crystal  symmetry  theory  CBM effective mass [m0]
Ra2LuNpO6  Fm-3m  r2SCAN  28.00
Eu2Si5N8  Pmn21  r2SCAN  1.30
Li2Be2S3  C2/c  r2SCAN  0.71
Ba3ZnO4  R-3c  r2SCAN  0.98
K3AuH4  Pmmn  r2SCAN  0.55
Ca6Bi3As  P21/c  r²SCAN+rVV10  0.17
CaNb2O(P4O13)(P2O7)  C2/m  r2SCAN  1.70
C4H10N4O2  P21/c  r²SCAN+rVV10  3.50